DFT results

Mg-substituted polar orthorhombic ZrO2 with Mg on 3.12% of cation sites and 1.56% of the O sites vacant to compensate it, in-plane lattice fixed to the polar phase's (001) plane at 0% biaxial strain, most stable orientation of this phase, one Zr31MgO63 special quasirandom structure by r²SCAN+rVV10 => average AIM (Bader) charge of Mg 1.77 e, average AIM (Bader) charge of Zr 2.69 e, average AIM (Bader) charge of O -1.35 e
Mg-substituted polar orthorhombic Hf0.5Zr0.5O2 with Mg on 3.12% of cation sites and 1.56% of the O sites vacant to compensate it, in-plane lattice fixed to the polar phase's (111) plane at +2% biaxial strain, most stable orientation of this phase, one Zr16Hf15MgO63 special quasirandom structure by r²SCAN+rVV10 => average AIM (Bader) charge of Mg 1.77 e, average AIM (Bader) charge of Hf 2.73 e, average AIM (Bader) charge of Zr 2.69 e, average AIM (Bader) charge of O -1.36 e